Computed values

Within r2SCAN, Ag2 Ge1 Mg1 Se4 (I-4, No. 82) is found to have a r2SCAN high-frequency relative permittivity of 7.11.
As1 Sb1 Se3 (Pnma, No. 62) was studied in r2SCAN, where its r2SCAN high-frequency relative permittivity equals 17.95.
Within r2SCAN, PrIO5 (C2/c) is found to have a r2SCAN high-frequency relative permittivity of 3.79.
Within r2SCAN, Mg3 Te4 Zn1 (Pmm2, No. 25) is found to have a r2SCAN high-frequency relative permittivity of 5.56.
Within r2SCAN, cubic zinc nitride is found to have a r2SCAN high-frequency relative permittivity of 11.26.
Within r2SCAN, K2ZnSe2 (Ibam) is found to have a r2SCAN high-frequency relative permittivity of 3.96.
Within r2SCAN, chalcopyrite lithium aluminum telluride is found to have a r2SCAN high-frequency relative permittivity of 5.60.
Ag1 In1 Mg2 Se4 (Pmn21, No. 31) was studied in r2SCAN, where its r2SCAN high-frequency relative permittivity equals 5.49.
double perovskite tricalcium tungstate was studied in r2SCAN, where its r2SCAN high-frequency relative permittivity equals 4.04.
Within r2SCAN, kesterite Ag2ZnGeS4 is found to have a r2SCAN high-frequency relative permittivity of 6.48.
Ba2 O5 W1 (Pnma, No. 62) was studied in r2SCAN, where its r2SCAN high-frequency relative permittivity equals 4.22.
Within r2SCAN, Al4 Ba6 O15 Sc2 (Cc, No. 9) is found to have a r2SCAN high-frequency relative permittivity of 3.73.